First-principles data

amorphous In-Zn oxide (In:Zn = 2:1), O atom (bonded to 2 In and 1 Zn; 3.02 Å from the defect) at interstitial H (charge -1; as H on metal; nearest metals Zn at 1.7 Å, In at 2.1 Å, In at 3.0 Å, Zn at 3.3 Å and In at 3.9 Å) / r2SCAN (remark: such values missed their lab check; a learned potential made the glass; usually not the lowest form at this charge) / ¹⁷O quadrupolar coupling constant C_Q 5.15 MHz / EFG asymmetry parameter η 0.61
a-InGaZnO (In:Ga:Zn = 3:1:1), O atom (bonded to 3 In; 1.60 Å from the defect) at interstitial H (charge -1; as a hydroxyl; nearest metals Zn at 2.3 Å, In at 2.4 Å, In at 2.5 Å, In at 3.0 Å and In at 3.2 Å) / r2SCAN (remark: such values missed their lab check; a learned potential made the glass; it may ionize in a larger cell; metals trap two of the electrons, and in HSE06 such forms are almost never as stable as charge +1) / ¹⁷O quadrupolar coupling constant C_Q 4.46 MHz / EFG asymmetry parameter η 0.74
amorphous ternary oxide containing indium and gallium in a mole ratio of 1 to 1, O atom (bonded to 2 In and 2 Ga at 1.97 to 2.28 Å), defect-free, melt-quenched sample 7 / HSE06 on r2SCAN geometries (remark: such values missed their lab check; a learned potential made the glass) / ¹⁷O quadrupolar coupling constant C_Q -3.61 MHz
a-InGaZnO (In:Ga:Zn = 1:3:6), O atom (bonded to 1 Ga and 3 Zn; 3.18 Å from the defect) at an O vacancy holding one H (charge -1; as H on metal; the missing O was bonded to 1 Ga and 3 Zn; nearest metals Zn at 1.9 Å, Zn at 2.0 Å, Ga at 2.1 Å, Zn at 2.7 Å and Ga at 2.8 Å) / HSE06 on r2SCAN geometries (remark: such values missed their lab check; a learned potential made the glass; metals trap two of the electrons, and in HSE06 such forms are almost never as stable as charge +1; the sign means little, as η is near 1) / ¹⁷O quadrupolar coupling constant C_Q 2.73 MHz
a-InGaZnO (In:Ga:Zn = 1:3:2), O atom (bonded to 3 Ga; 2.97 Å from the defect) at an O vacancy holding one H (charge +1; as H on metal; the missing O was bonded to 1 Ga and 3 Zn; nearest metals Zn at 1.9 Å, Zn at 1.9 Å, Ga at 2.4 Å, Zn at 3.0 Å and Ga at 3.4 Å) / LAK on r2SCAN geometries (remark: such values missed their lab check; a learned potential made the glass) / ¹⁷O quadrupolar coupling constant C_Q -3.62 MHz
a-InGaZnO (In:Ga:Zn = 3:1:2), O atom (bonded to 4 In; 2.52 Å from the defect) at an O vacancy holding one H (charge -1; as H on metal; the missing O was bonded to 3 In and 1 Ga; nearest metals In at 2.0 Å, Ga at 2.1 Å, In at 2.2 Å, In at 2.2 Å and Zn at 3.3 Å) / HSE06 on r2SCAN geometries (remark: such values missed their lab check; a learned potential made the glass; it may ionize in a larger cell; metals trap two of the electrons, and in HSE06 such forms are almost never as stable as charge +1) / ¹⁷O quadrupolar coupling constant C_Q 4.83 MHz
amorphous ternary oxide containing gallium and zinc in a mole ratio of 1 to 2, O atom (bonded to 1 Ga and 2 Zn; 1.97 Å from the defect) at interstitial H (charge -1; as a hydroxyl; nearest metals Zn at 2.4 Å, Zn at 2.4 Å, Ga at 2.5 Å, Zn at 2.9 Å and Zn at 3.1 Å) / LAK on r2SCAN geometries (remark: such values missed their lab check; a learned potential made the glass; metals trap two of the electrons, and in HSE06 such forms are almost never as stable as charge +1; includes a lasting rearrangement of the glass) / ¹⁷O quadrupolar coupling constant C_Q 3.53 MHz
amorphous In-Ga-Zn oxide (In:Ga:Zn = 3:2:1), O atom (bonded to 1 In, 1 Ga and 1 Zn; 2.52 Å from the defect) at interstitial H (charge +1; as a hydroxyl; nearest metals Ga at 2.4 Å, Zn at 2.7 Å, In at 2.7 Å, Ga at 2.8 Å and In at 3.2 Å) / LAK on r2SCAN geometries (remark: such values missed their lab check; a learned potential made the glass) / ¹⁷O quadrupolar coupling constant C_Q 4.52 MHz
amorphous ternary oxide containing gallium and zinc in a mole ratio of 5 to 1, O atom (bonded to 2 Ga and 1 Zn at 1.80 to 1.97 Å), defect-free, melt-quenched sample 7 / r2SCAN (remark: such values missed their lab check; a learned potential made the glass) / ¹⁷O quadrupolar coupling constant C_Q 4.89 MHz / EFG asymmetry parameter η 0.70
a-InGaZnO (In:Ga:Zn = 2:1:2), O atom (bonded to 2 In, 1 Ga and 1 Zn; 3.95 Å from the defect) at an O vacancy (charge +2; the missing O was bonded to 1 In, 1 Ga and 1 Zn; nearest metals Zn at 2.7 Å, Zn at 2.7 Å, Ga at 2.8 Å, In at 3.1 Å and Ga at 3.6 Å) / HSE06 on r2SCAN geometries (remark: such values missed their lab check; a learned potential made the glass; includes a lasting rearrangement of the glass) / ¹⁷O quadrupolar coupling constant C_Q -2.19 MHz
amorphous ternary oxide containing indium and zinc in a mole ratio of 5 to 1, O atom (bonded to 4 In at 2.14 to 2.22 Å) (the lower in coupling of 2 such), defect-free, melt-quenched sample 3 / HSE06 on r2SCAN geometries (remark: such values missed their lab check; a learned potential made the glass) / ¹⁷O quadrupolar coupling constant C_Q -1.96 MHz
amorphous InGaZnO4, O atom (bonded to 2 In and 2 Ga; to 1 In and 2 Ga without the defect; 3.31 Å from the defect) at interstitial H (charge +1; as a hydroxyl; nearest metals Ga at 2.6 Å, In at 2.7 Å, In at 2.7 Å, Ga at 3.0 Å and Zn at 3.4 Å) / HSE06 on r2SCAN geometries (remark: such values missed their lab check; a learned potential made the glass; includes a lasting rearrangement of the glass) / ¹⁷O quadrupolar coupling constant C_Q -2.64 MHz
amorphous ternary oxide containing indium and zinc in a mole ratio of 1 to 1, O atom (bonded to 1 In and 3 Zn; 3.14 Å from the defect) at an O vacancy (charge 0; the missing O was bonded to 3 In and 1 Zn; nearest metals Zn at 1.6 Å, In at 2.0 Å, In at 2.0 Å, In at 2.9 Å and In at 3.1 Å) / LAK on r2SCAN geometries (remark: such values missed their lab check; a learned potential made the glass) / ¹⁷O quadrupolar coupling constant C_Q -1.36 MHz
Ga2O3 in the amorphous state, O atom (bonded to 3 Ga; 3.39 Å from the defect) at interstitial H (charge -1; as a hydroxyl; nearest metals Ga at 2.4 Å, Ga at 2.5 Å, Ga at 2.7 Å, Ga at 2.7 Å and Ga at 2.8 Å) / HSE06 on r2SCAN geometries (remark: such values missed their lab check; a learned potential made the glass; metals trap two of the electrons) / ¹⁷O quadrupolar coupling constant C_Q 4.12 MHz
a-InGaZnO (In:Ga:Zn = 1:4:1), O atom (bonded to 1 In, 2 Ga and 1 Zn; 3.27 Å from the defect) at interstitial H (charge -1; as a hydroxyl; nearest metals Zn at 2.4 Å, Ga at 2.4 Å, Ga at 2.4 Å, Ga at 2.5 Å and Ga at 2.7 Å) / LAK on r2SCAN geometries (remark: such values missed their lab check; a learned potential made the glass; metals trap two of the electrons, and in HSE06 such forms are almost never as stable as charge +1; includes a lasting rearrangement of the glass) / ¹⁷O quadrupolar coupling constant C_Q -1.67 MHz
amorphous ternary oxide containing indium and gallium in a mole ratio of 1 to 5, O atom (bonded to 3 In and 1 Ga at 2.01 to 2.27 Å), defect-free, melt-quenched sample 8 / HSE06 on r2SCAN geometries (remark: such values missed their lab check; a learned potential made the glass) / ¹⁷O quadrupolar coupling constant C_Q 2.91 MHz
a-InGaZnO (In:Ga:Zn = 2:3:1), O atom (bonded to 1 In, 1 Ga and 2 Zn; 2.99 Å from the defect) at an O vacancy with one H 3.0 Å away (charge -1; as H on metal; the missing O was bonded to 2 Ga and 1 Zn; the metals nearest to the vacant site are Zn at 1.8 Å, In at 2.0 Å, In at 2.5 Å, Ga at 3.3 Å and Ga at 3.5 Å) / LAK on r2SCAN geometries (remark: such values missed their lab check; a learned potential made the glass; metals trap two of the electrons, and in HSE06 such forms are almost never as stable as charge +1; includes a lasting rearrangement of the glass; the sign means little, as η is near 1) / ¹⁷O quadrupolar coupling constant C_Q -2.47 MHz
amorphous ternary oxide containing indium and zinc in a mole ratio of 1 to 2, O atom (bonded to 2 In and 2 Zn; 2.73 Å from the defect) at an O vacancy holding two H (charge 0; as two H on metals; the missing O was bonded to 2 In and 2 Zn; nearest metals In at 2.1 Å, Zn at 2.2 Å, Zn at 2.4 Å, In at 2.8 Å and Zn at 3.0 Å) / r2SCAN (remark: such values missed their lab check; a learned potential made the glass; includes a lasting rearrangement of the glass) / ¹⁷O quadrupolar coupling constant C_Q 2.16 MHz / EFG asymmetry parameter η 0.71
amorphous ternary oxide containing indium and gallium in a mole ratio of 1 to 2, O atom (bonded to 1 In and 3 Ga; 2.38 Å from the defect) at an O vacancy holding two H (charge 0; as two H on metals; the missing O was bonded to 1 In and 2 Ga; nearest metals Ga at 2.0 Å, Ga at 2.2 Å, In at 2.3 Å, Ga at 2.8 Å and Ga at 3.5 Å) / LAK on r2SCAN geometries (remark: such values missed their lab check; a learned potential made the glass) / ¹⁷O quadrupolar coupling constant C_Q 1.92 MHz
a-InGaZnO (In:Ga:Zn = 5:1:6), O atom (bonded to 2 In and 2 Zn at 2.08 to 2.16 Å), defect-free, melt-quenched sample 7 / HSE06 on r2SCAN geometries (remark: such values missed their lab check; a learned potential made the glass) / ¹⁷O quadrupolar coupling constant C_Q 2.83 MHz
amorphous In-Ga-Zn oxide (In:Ga:Zn = 5:1:3), O atom (bonded to 2 In and 1 Zn; 3.04 Å from the defect) at interstitial H (charge -1; as a hydroxyl; nearest metals Zn at 2.4 Å, Zn at 2.5 Å, In at 2.7 Å, In at 3.0 Å and Zn at 3.1 Å) / LAK on r2SCAN geometries (remark: such values missed their lab check; a learned potential made the glass; it may ionize in a larger cell; metals trap two of the electrons, and in HSE06 such forms are almost never as stable as charge +1) / ¹⁷O quadrupolar coupling constant C_Q 3.80 MHz
a-InGaZnO (In:Ga:Zn = 2:1:3), O atom (bonded to 2 In and 1 Ga; 2.73 Å from the defect) at an O vacancy (charge +2; the missing O was bonded to 3 In and 1 Ga; nearest metals In at 2.2 Å, In at 2.3 Å, In at 2.5 Å, Ga at 2.6 Å and Ga at 3.1 Å) / LAK on r2SCAN geometries (remark: such values missed their lab check; a learned potential made the glass) / ¹⁷O quadrupolar coupling constant C_Q 4.45 MHz
a-InGaZnO (In:Ga:Zn = 1:2:1), O atom (bonded to 3 In and 1 Zn; 3.72 Å from the defect) at an O vacancy holding one H (charge -1; as H on metal; the missing O was bonded to 1 In and 2 Zn; nearest metals Zn at 1.7 Å, Zn at 1.9 Å, In at 2.3 Å, Ga at 3.3 Å and Ga at 3.7 Å) / LAK on r2SCAN geometries (remark: such values missed their lab check; a learned potential made the glass; metals trap two of the electrons, and in HSE06 such forms are almost never as stable as charge +1) / ¹⁷O quadrupolar coupling constant C_Q -1.89 MHz
a-InGaZnO (In:Ga:Zn = 10:1:1), O atom (bonded to 3 In and 1 Zn at 1.98 to 2.25 Å), defect-free, melt-quenched sample 5 / r2SCAN (remark: such values missed their lab check; a learned potential made the glass) / ¹⁷O quadrupolar coupling constant C_Q -2.63 MHz / EFG asymmetry parameter η 0.41
a-InGaZnO (In:Ga:Zn = 1:1:2), O atom (bonded to 3 In; 3.89 Å from the defect) at interstitial H (charge +1; as a hydroxyl; nearest metals Zn at 2.3 Å, Zn at 2.4 Å, Ga at 2.8 Å, Zn at 3.1 Å and Ga at 3.2 Å) / LAK on r2SCAN geometries (remark: such values missed their lab check; a learned potential made the glass) / ¹⁷O quadrupolar coupling constant C_Q 4.16 MHz
amorphous ternary oxide containing indium and zinc in a mole ratio of 1 to 3, O atom (bonded to 3 Zn; to 4 Zn without the defect; 2.07 Å from the defect) at an O vacancy (charge +2; the missing O was bonded to 4 Zn; nearest metals Zn at 1.8 Å, Zn at 1.9 Å, Zn at 2.0 Å, Zn at 2.1 Å and Zn at 3.0 Å) / r2SCAN (remark: such values missed their lab check; a learned potential made the glass) / ¹⁷O quadrupolar coupling constant C_Q 3.65 MHz / EFG asymmetry parameter η 0.82
amorphous ternary oxide containing indium and zinc in a mole ratio of 1 to 5, O atom (bonded to 4 Zn at 1.94 to 2.14 Å), defect-free, melt-quenched sample 4 / HSE06 on r2SCAN geometries (remark: such values missed their lab check; a learned potential made the glass) / ¹⁷O quadrupolar coupling constant C_Q 1.40 MHz
amorphous In2O3, O atom (bonded to 4 In at 2.13 to 2.29 Å), defect-free, quenched sample 6 / HSE06 on r2SCAN geometries (remark: such values missed their lab check; a learned potential made the glass) / ¹⁷O quadrupolar coupling constant C_Q -1.13 MHz
amorphous ternary oxide containing indium and gallium in a mole ratio of 2 to 1, O atom (bonded to 3 In; 3.92 Å from the defect) at an O vacancy holding one H (charge -1; as H on metal; the missing O was bonded to 2 In and 1 Ga; nearest metals Ga at 1.5 Å, In at 2.0 Å, In at 2.6 Å, In at 3.2 Å and Ga at 3.2 Å) / HSE06 on r2SCAN geometries (remark: such values missed their lab check; a learned potential made the glass; it may ionize in a larger cell; metals trap two of the electrons, and in HSE06 such forms are almost never as stable as charge +1) / ¹⁷O quadrupolar coupling constant C_Q 6.06 MHz
amorphous ternary oxide containing gallium and zinc in a mole ratio of 1 to 5, O atom (bonded to 1 Ga and 2 Zn; 3.36 Å from the defect) at interstitial H (charge -1; as H on metal; nearest metals Zn at 1.7 Å, Zn at 1.8 Å, Zn at 2.9 Å, Zn at 3.0 Å and Ga at 3.1 Å) / r2SCAN (remark: such values missed their lab check; a learned potential made the glass; usually not the lowest form at this charge) / ¹⁷O quadrupolar coupling constant C_Q 4.16 MHz / EFG asymmetry parameter η 0.55
amorphous In-Ga-Zn oxide (In:Ga:Zn = 2:1:1), O atom (bonded to 2 In and 1 Ga; 2.97 Å from the defect) at an O vacancy with one H 3.7 Å away (charge -1; as H on metal; the missing O was bonded to 1 In, 1 Ga and 1 Zn; the metals nearest to the vacant site are In at 2.2 Å, In at 2.6 Å, Ga at 3.3 Å, Zn at 3.6 Å and Ga at 3.8 Å) / HSE06 on r2SCAN geometries (remark: such values missed their lab check; a learned potential made the glass; it may ionize in a larger cell; metals trap two of the electrons, and in HSE06 such forms are almost never as stable as charge +1; includes a lasting rearrangement of the glass) / ¹⁷O quadrupolar coupling constant C_Q 5.97 MHz